vanadium diselenide (VSe2), 2D slab
functional: GGA-PBEsol
ionization potential: 5.5 eV

ZrBrCl, 2D slab
functional: r²SCAN
ionization potential: 4.6 eV

PbSn2SSe2 (No. 139), (110) surface, 5.9 Å thick
functional: r²SCAN
ionization potential: 4.1 eV

ullmannite-type IrBiSe, (001) surface, 6.3 Å thick
functional: GGA-PBEsol
ionization potential: 4.6 eV

Mg3Hf2TiN6 (No. 12), (100) surface, 13.2 Å thick
functional: HSE
ionization potential: 4.4 eV

Sr2AuSb (No. 225), (110) surface, 5.5 Å thick
functional: r²SCAN
ionization potential: 3.2 eV

ferroelectric orthorhombic hafnium oxide, (110) surface, 10.9 Å thick
functional: HSE
ionization potential: 6.6 eV

Na3GaI4 (No. 139), (100) surface, 9.6 Å thick
functional: r²SCAN
ionization potential: 5.1 eV